Computed values

Q: What does DFT (PBEsol) give for Hf₃NbMo₂N₆ [#146]?
A: The density of states within about 0.4 eV of the Fermi level is 0.269 states/eV per atom.

Q: What does r2SCAN meta-GGA give for a neutral O interstitial defect (Oᵢ) in LiPdH [#123] (48-atom supercell, referenced to the pure elements)?
A: The formation energy is -2.67 eV.